Q: What does PBE give for Sr2HfTiO6 (P4/mbm)?
A: The energy relative to the I4/m order is -0.707 meV/atom.

Task: estimate the vdW-DF-cx result for Sr2GaSbO6 (P4/mbm) (remark: doubtful: it includes the strain energy of another functional's geometry).
Answer: energy relative to the I4/m order 17.08 meV/atom

Task: estimate the PW91 result for Sr2ZrTiO6 (P4/mcc).
Answer: energy relative to the I4/m order 12.51 meV/atom

Task: estimate the LAK result for Sr2HfRuO6 (P4/mbm) (remark: doubtful: it includes the strain energy of another functional's geometry).
Answer: energy relative to the I4/m order 41.03 meV/atom

Q: What does PBE give for Sr2ZrSnO6 (P4/mcc)?
A: The energy relative to the I4/m order is 7.245 meV/atom.

Task: estimate the LDA result for Sr2HfZrO6 (P4/mbm).
Answer: energy relative to the I4/m order -0.128 meV/atom

Task: estimate the LDA result for Sr2RuSnO6 (P4/mcc) (remark: doubtful: it includes the strain energy of another functional's geometry).
Answer: energy relative to the I4/m order -11.02 meV/atom

Q: What does PBE give for Sr2TiIrO6 (P4/mcc)?
A: The energy relative to the I4/m order is 21.26 meV/atom.